DFT results

We ran PBEsol on RuRhPt2 (P4/mmm) (remark: without LO-TO splitting) and found that its highest phonon wavenumber at q = 0 (without LO–TO splitting) is 217 cm⁻¹. We ran SG4 on rock salt yttrium nitride (Fm$\bar{3}$m) (remark: without LO-TO splitting) and found that its highest phonon wavenumber at q = 0 (without LO–TO splitting) is 195 cm⁻¹. When Ga$_{7}$AlN$_{8}$ (R3m) is calculated with PBEsol (remark: without LO-TO splitting), the highest phonon wavenumber at q = 0 (without LO–TO splitting) is 783 cm⁻¹. When Ga$_{5}$In$_{3}$N$_{8}$ (P3m1) is calculated with r2SCAN (remark: without LO-TO splitting), the highest phonon wavenumber at q = 0 (without LO–TO splitting) is 725 cm⁻¹. We ran PBEsol on CsK$_{3}$AuCl$_{3}$ (Pm$\bar{3}$m) (-3% (111) biaxial strain) (remark: without LO-TO splitting) and found that its highest phonon wavenumber at q = 0 (without LO–TO splitting) is 164 cm⁻¹. We ran PBEsol on MgHfAu$_{4}$Zn$_{2}$ (P4/mmm) (remark: without LO-TO splitting) and found that its highest phonon wavenumber at q = 0 (without LO–TO splitting) is 245 cm⁻¹. When YScO$_{4}$ (Cm) (at 3 GPa) is calculated with HSE06 (remark: without LO-TO splitting), the highest phonon wavenumber at q = 0 (without LO–TO splitting) is 1020 cm⁻¹. When Zn$_{2}$Si$_{2}$P$_{3}$Sb (C2) is calculated with SevenNet-l3i5 (machine-learned potential) (remark: without LO-TO splitting), the highest phonon wavenumber at q = 0 (without LO–TO splitting) is 407 cm⁻¹.